Relaxed structures from a DFT study of the ligand transfer F* + SiCl(CH3)3 → Cl* + SiF(CH3)3, which hands Cl to a top Hf atom (originally bonded to 5 F and 1 O) on amorphous HfO2 with 6.7 F per nm²

They can include metastable forms and reference structures, such as a clean host or a free molecule. Learned potentials proposed many of the starting structures, and made any amorphous part.

A slab (C3ClF8H15Hf28O55Si), relaxed in r2SCAN+rVV10 with the first 49 atoms held:
111
Lattice="11.0452 0 0 -0.3012 10.8186 0 0 0 30" pbc="T T F"
H 3.936 6.808 6
O 4.147 7.473 6.655
H 0.503 1.544 7.021
H 2.618 3.776 7.005
O 1.034 0.885 7.479
O 1.971 3.436 7.627
H 6.892 8.544 7.691
O 1.544 9.102 7.87
O 9.528 8.735 8.066
Hf 3.057 7.979 8.209
H 4.377 10.627 8.22
O 2.018 6.307 8.3
O 4.565 9.685 8.312
O 6.901 8.257 8.61
Hf -0.088 9.996 8.559
O 10.165 4.413 8.75
Hf 2.333 1.742 8.914
O 4.261 1.958 8.916
Hf 1.026 4.792 8.981
H 6.879 6.044 8.958
O 9.872 0.572 9.287
O 6.962 5.309 9.578
O 7.571 2.533 9.751
Hf 8.725 8.243 9.782
O 1.72 0.124 9.932
Hf 5.617 9.168 10.042
O 1.548 3.061 10.13
Hf 8.717 4.309 10.109
O 3.958 7.954 10.117
Hf 5.618 2.347 10.356
O 9.403 6.454 10.389
O 10.53 9.066 10.431
O 5.564 0.263 10.567
Hf 8.797 1.012 10.78
O 7.66 9.826 10.836
O 0.983 5.385 10.872
O 5.046 4.194 10.951
O 6.887 7.56 10.973
O 9.74 2.813 11.216
Hf 6.206 5.764 11.69
O 1.466 8.172 11.661
Hf 0.733 10.249 11.7
Hf -0.152 6.857 11.828
Hf 0.517 3.438 11.92
O 7.726 4.499 11.956
O 4.279 2.079 12.061
O 6.846 1.814 12.203
Hf 3.387 7.977 12.179
O 5.192 9.052 12.168
O 9.955 0.185 12.264
O 0.985 1.502 12.348
O 4.184 6.147 12.361
O 10.293 5.046 12.61
O 2.787 10.203 12.587
Hf 5.152 0.309 12.658
Hf 7.387 8.711 12.734
Hf 4.03 3.963 12.802
O 9.412 8.121 12.802
O 2.046 4.119 13.179
O 6.857 6.841 13.39
O 6.685 10.445 13.515
Hf 7.377 3.162 13.63
O 5.768 4.377 13.658
O 0.429 9.901 13.721
O 0.396 6.864 13.929
Hf 10.747 1.077 13.99
O -0.04 3.159 14.241
O 2.97 8.104 14.233
O 8.817 1.798 14.322
O 3.78 2.769 14.545
O 4.451 0.155 14.583
Hf 10.283 5.133 14.592
Hf 2.231 10.125 14.748
O 8.294 4.746 14.759
Hf 10.138 8.616 14.752
O 7.901 8.679 14.89
O 1.541 1.2 15.026
O 6.434 1.854 15.122
Hf 1.902 3.334 15.121
Hf 7.859 0.186 15.179
Hf 7.501 6.624 15.244
O 9.573 10.52 15.342
O 3.296 5.232 15.377
Hf 1.891 6.869 15.393
O 9.49 6.828 15.62
F 5.47 7.183 15.726
O 0.83 5.039 15.843
Hf 4.599 1.672 15.941
O 0.953 8.631 15.866
F 3.311 0.008 16.633
F 5.212 3.663 16.658
Hf 4.627 5.593 16.767
F 2.826 2.719 16.872
F 6.777 5.674 16.949
F 6.679 10.655 16.878
F 3.135 7.113 17.061
H 4.647 9.06 17.72
Cl 5.127 1.508 18.625
F 4.264 5.37 18.621
H 1.917 10.367 18.661
C 4.927 9.08 18.772
H 6.015 9.105 18.841
H 4.556 8.165 19.245
Si 4.177 10.535 19.632
C 2.328 10.553 19.652
H 2.249 0.691 20.014
H 1.976 9.769 20.329
H 6.281 0.059 21.291
C 4.892 10.8 21.325
H 4.799 0.891 21.782
H 4.633 9.957 21.971

A slab (C3ClF8H15Hf28O55Si), relaxed in r2SCAN+rVV10 with the first 49 atoms held:
111
Lattice="11.0452 0 0 -0.3012 10.8186 0 0 0 30" pbc="T T F"
H 3.936 6.808 6
O 4.147 7.473 6.655
H 0.503 1.544 7.021
H 2.618 3.776 7.005
O 1.034 0.885 7.479
O 1.971 3.436 7.627
H 6.892 8.544 7.691
O 1.544 9.102 7.87
O 9.528 8.735 8.066
Hf 3.057 7.979 8.209
H 4.377 10.627 8.22
O 2.018 6.307 8.3
O 4.565 9.685 8.312
O 6.901 8.257 8.61
Hf -0.088 9.996 8.559
O 10.165 4.413 8.75
Hf 2.333 1.742 8.914
O 4.261 1.958 8.916
Hf 1.026 4.792 8.981
H 6.879 6.044 8.958
O 9.872 0.572 9.287
O 6.962 5.309 9.578
O 7.571 2.533 9.751
Hf 8.725 8.243 9.782
O 1.72 0.124 9.932
Hf 5.617 9.168 10.042
O 1.548 3.061 10.13
Hf 8.717 4.309 10.109
O 3.958 7.954 10.117
Hf 5.618 2.347 10.356
O 9.403 6.454 10.389
O 10.53 9.066 10.431
O 5.564 0.263 10.567
Hf 8.797 1.012 10.78
O 7.66 9.826 10.836
O 0.983 5.385 10.872
O 5.046 4.194 10.951
O 6.887 7.56 10.973
O 9.74 2.813 11.216
Hf 6.206 5.764 11.69
O 1.466 8.172 11.661
Hf 0.733 10.249 11.7
Hf -0.152 6.857 11.828
Hf 0.517 3.438 11.92
O 7.726 4.499 11.956
O 4.279 2.079 12.061
O 6.846 1.814 12.203
Hf 3.387 7.977 12.179
O 5.192 9.052 12.168
O 9.956 0.184 12.262
O 0.985 1.503 12.347
O 4.186 6.148 12.362
O 10.291 5.047 12.611
O 2.789 10.203 12.586
Hf 5.146 0.305 12.658
Hf 7.388 8.712 12.733
Hf 4.028 3.965 12.799
O 9.416 8.123 12.8
O 2.044 4.122 13.178
O 6.865 6.839 13.388
O 6.679 10.442 13.518
Hf 7.378 3.16 13.624
O 5.768 4.372 13.657
O 0.434 9.906 13.723
O 0.397 6.864 13.929
Hf 10.748 1.08 13.988
O -0.042 3.162 14.242
O 2.966 8.107 14.234
O 8.816 1.798 14.315
O 3.776 2.774 14.537
O 4.45 0.156 14.586
Hf 10.283 5.134 14.593
Hf 10.141 8.619 14.75
O 8.292 4.743 14.766
Hf 2.23 10.132 14.764
O 7.908 8.679 14.884
O 1.539 1.211 15.023
O 6.438 1.838 15.141
Hf 1.901 3.342 15.12
Hf 7.864 0.184 15.181
Hf 7.506 6.628 15.243
O 9.578 10.525 15.339
O 3.289 5.236 15.367
Hf 1.887 6.878 15.397
O 9.493 6.829 15.62
F 5.479 7.186 15.71
O 0.827 5.042 15.847
Hf 4.587 1.679 15.936
O 0.949 8.634 15.866
F 3.295 0.049 16.637
F 5.227 3.682 16.63
Hf 4.623 5.608 16.747
F 2.842 2.738 16.872
F 6.812 10.607 16.931
F 6.783 5.688 16.958
H 7.637 3.148 17.089
F 3.156 7.122 17.055
H 8.745 1.809 17.498
C 8.173 2.651 17.896
H 8.893 3.367 18.307
Cl 5.173 1.378 18.578
F 4.288 5.348 18.605
Si 7.069 2.109 19.29
H 7.603 10.637 19.512
H 6.073 4.3 19.821
C 7.77 0.656 20.197
C 6.593 3.523 20.384
H 8.744 0.915 20.62
H 7.487 3.961 20.836
H 7.119 0.337 21.013
H 5.931 3.194 21.187

A slab (C3ClF8H15Hf28O55Si), relaxed in r2SCAN+rVV10 with the first 49 atoms held:
111
Lattice="11.0452 0 0 -0.3012 10.8186 0 0 0 30" pbc="T T F"
H 3.936 6.808 6
O 4.147 7.473 6.655
H 0.503 1.544 7.021
H 2.618 3.776 7.005
O 1.034 0.885 7.479
O 1.971 3.436 7.627
H 6.892 8.544 7.691
O 1.544 9.102 7.87
O 9.528 8.735 8.066
Hf 3.057 7.979 8.209
H 4.377 10.627 8.22
O 2.018 6.307 8.3
O 4.565 9.685 8.312
O 6.901 8.257 8.61
Hf -0.088 9.996 8.559
O 10.165 4.413 8.75
Hf 2.333 1.742 8.914
O 4.261 1.958 8.916
Hf 1.026 4.792 8.981
H 6.879 6.044 8.958
O 9.872 0.572 9.287
O 6.962 5.309 9.578
O 7.571 2.533 9.751
Hf 8.725 8.243 9.782
O 1.72 0.124 9.932
Hf 5.617 9.168 10.042
O 1.548 3.061 10.13
Hf 8.717 4.309 10.109
O 3.958 7.954 10.117
Hf 5.618 2.347 10.356
O 9.403 6.454 10.389
O 10.53 9.066 10.431
O 5.564 0.263 10.567
Hf 8.797 1.012 10.78
O 7.66 9.826 10.836
O 0.983 5.385 10.872
O 5.046 4.194 10.951
O 6.887 7.56 10.973
O 9.74 2.813 11.216
Hf 6.206 5.764 11.69
O 1.466 8.172 11.661
Hf 0.733 10.249 11.7
Hf -0.152 6.857 11.828
Hf 0.517 3.438 11.92
O 7.726 4.499 11.956
O 4.279 2.079 12.061
O 6.846 1.814 12.203
Hf 3.387 7.977 12.179
O 5.192 9.052 12.168
O 9.957 0.183 12.262
O 0.986 1.502 12.347
O 4.184 6.148 12.361
O 10.292 5.047 12.609
O 2.789 10.205 12.588
Hf 5.143 0.307 12.659
Hf 7.386 8.711 12.733
Hf 4.03 3.964 12.802
O 9.413 8.122 12.802
O 2.046 4.119 13.177
O 6.857 6.841 13.39
O 6.683 10.444 13.514
Hf 7.375 3.16 13.629
O 5.768 4.375 13.659
O 0.433 9.903 13.722
O 0.395 6.864 13.927
Hf 10.749 1.078 13.988
O -0.041 3.159 14.238
O 2.971 8.105 14.231
O 8.818 1.797 14.32
O 3.778 2.761 14.538
O 4.455 0.146 14.591
Hf 10.283 5.132 14.591
O 8.295 4.745 14.758
Hf 10.14 8.616 14.75
Hf 2.23 10.126 14.761
O 7.901 8.678 14.889
O 1.539 1.205 15.024
O 6.436 1.842 15.128
Hf 1.902 3.335 15.118
Hf 7.86 0.187 15.176
Hf 7.503 6.624 15.243
O 9.573 10.52 15.339
O 3.298 5.232 15.358
Hf 1.891 6.866 15.387
O 9.492 6.828 15.618
F 5.474 7.191 15.728
O 0.831 5.038 15.841
Hf 4.593 1.672 15.941
O 0.957 8.63 15.864
F 3.297 0.042 16.64
F 5.215 3.67 16.629
Hf 4.627 5.594 16.754
F 2.838 2.735 16.87
F 6.778 5.676 16.946
F 6.727 10.639 16.902
F 3.129 7.094 17.057
H 5.111 9.095 17.759
H 3.509 9.232 18.49
Cl 5.204 1.598 18.619
F 4.283 5.362 18.61
C 4.574 9.16 18.706
H 7.568 10.455 19.223
H 4.739 8.237 19.272
Si 5.163 10.586 19.718
C 6.968 10.536 20.13
H 7.578 0.613 20.673
H 7.178 9.669 20.762
H 3.358 0.169 20.929
C 4.404 0.051 21.213
H 4.711 0.942 21.763
H 4.175 10.013 21.887

A slab (C3ClF8H15Hf28O55Si), relaxed in r2SCAN+rVV10 with the first 49 atoms held:
111
Lattice="11.0452 0 0 -0.3012 10.8186 0 0 0 30" pbc="T T F"
H 3.936 6.808 6
O 4.147 7.473 6.655
H 0.503 1.544 7.021
H 2.618 3.776 7.005
O 1.034 0.885 7.479
O 1.971 3.436 7.627
H 6.892 8.544 7.691
O 1.544 9.102 7.87
O 9.528 8.735 8.066
Hf 3.057 7.979 8.209
H 4.377 10.627 8.22
O 2.018 6.307 8.3
O 4.565 9.685 8.312
O 6.901 8.257 8.61
Hf -0.088 9.996 8.559
O 10.165 4.413 8.75
Hf 2.333 1.742 8.914
O 4.261 1.958 8.916
Hf 1.026 4.792 8.981
H 6.879 6.044 8.958
O 9.872 0.572 9.287
O 6.962 5.309 9.578
O 7.571 2.533 9.751
Hf 8.725 8.243 9.782
O 1.72 0.124 9.932
Hf 5.617 9.168 10.042
O 1.548 3.061 10.13
Hf 8.717 4.309 10.109
O 3.958 7.954 10.117
Hf 5.618 2.347 10.356
O 9.403 6.454 10.389
O 10.53 9.066 10.431
O 5.564 0.263 10.567
Hf 8.797 1.012 10.78
O 7.66 9.826 10.836
O 0.983 5.385 10.872
O 5.046 4.194 10.951
O 6.887 7.56 10.973
O 9.74 2.813 11.216
Hf 6.206 5.764 11.69
O 1.466 8.172 11.661
Hf 0.733 10.249 11.7
Hf -0.152 6.857 11.828
Hf 0.517 3.438 11.92
O 7.726 4.499 11.956
O 4.279 2.079 12.061
O 6.846 1.814 12.203
Hf 3.387 7.977 12.179
O 5.192 9.052 12.168
O 9.958 0.182 12.253
O 0.98 1.501 12.357
O 4.178 6.145 12.361
O 10.295 5.041 12.61
O 2.761 10.182 12.578
Hf 5.187 0.326 12.652
Hf 4.035 3.956 12.813
O 9.398 8.118 12.824
Hf 7.381 8.715 12.762
O 2.047 4.104 13.2
O 6.86 6.838 13.389
Hf 7.39 3.189 13.603
O 5.774 4.406 13.649
O 6.699 10.457 13.57
O 0.406 9.887 13.731
O 0.404 6.852 13.933
Hf 10.726 1.056 13.987
O 2.974 8.086 14.24
O 8.796 1.778 14.289
O -0.044 3.139 14.258
O 4.408 0.152 14.523
O 3.794 2.742 14.542
Hf 10.306 5.125 14.593
Hf 2.22 10.106 14.738
O 8.319 4.723 14.761
Hf 10.112 8.603 14.771
O 7.865 8.633 14.944
O 1.525 1.172 15.034
O 6.411 1.94 14.994
Hf 1.919 3.287 15.131
Hf 7.789 0.299 15.249
Hf 7.49 6.59 15.243
O 9.509 10.507 15.336
O 3.325 5.161 15.421
Hf 1.904 6.86 15.409
O 9.49 6.802 15.63
O 0.858 5.026 15.844
F 5.463 7.086 15.762
Hf 4.631 1.589 15.916
O 0.943 8.599 15.875
F 6.211 0.115 16.637
F 3.029 10.812 16.629
F 5.221 3.529 16.788
Hf 4.631 5.495 16.805
F 2.892 2.609 16.873
F 6.782 5.564 16.935
F 8.452 1.375 17.142
F 3.179 7.062 17.063
H 0.367 1.611 17.351
H 10.835 3.304 17.355
C 10.92 2.387 17.945
Si 9.261 1.82 18.528
H 8.04 3.949 18.503
H 0.536 2.615 18.785
H 9.612 10.319 19
Cl 4.194 5.224 19.119
C 8.208 3.158 19.238
C 9.337 0.266 19.524
H 7.23 2.783 19.548
H 8.037 10.69 19.723
H 8.683 3.609 20.113
H 9.823 0.442 20.486
